Calculated properties

compound & space group & case & theory & remark & result \\
\hline
kesterite Cu$_{2}$BeSnSe$_{4}$ & - & Cu monovacancy (V$_{Cu}$), site 2a at 0 0 0 & r2SCAN with HSE06 band edges & - & (0/−) acceptor level above the valence band 0.06 eV; (0/−) acceptor level below the conduction band 1.14 eV \\
zinc-blende SiGe & F-43m & P on Si's site next to P on Si's site, an ordered alloy & HSE06 hybrid DFT & P_Si–P_Si(+2) can rearrange into a lower defect; P_Si–P_Si can rearrange into a lower defect; shallow levels aren't counted & highest thermodynamically stable charge state 2 e \\